Formula  Space group  System  Method  Result
Ti4C2SbP  No. 187  (11-20) surface plane, 7.9 Å film  r2SCAN+SOC  density of states within about 0.2 eV of the Fermi level 0.426 states/eV per atom
Ca2Sr3Ba4  No. 12  (010) surface plane, 6.7 Å film  vdW-DF3-opt2  density of states within about 0.2 eV of the Fermi level 1.479 states/eV per atom
Co3CuAl4  P2/m  (110) surface, 4.6 Å film  PBEsol  density of states within about 0.2 eV of the Fermi level 0.721 states/eV per atom; spin polarisation near the Fermi level -31.66 %; largest spin moment on one atom 0.564 μB
In2Hf  -  thin film exposing the (010) face, about 14 Å thick, with Sn for the outermost In  PBEsol  density of states within about 0.2 eV of the Fermi level 0.479 states/eV per atom